| Crystal | Space group | Case | Method | Result |
|---|---|---|---|---|
| Mo(001) slab | - | 4.7 Å slab | PBEsol | density of states within about 0.2 eV of the Fermi level 2.206 states/eV per atom |
| MnAs(001) slab | No. 62 | 8.9 Å slab | PBEsol | mean distance to the nearest neighbour 2.364 Å; distance between the film's outermost nuclei 8.204 Å; shortest distance between two atoms 2.303 Å |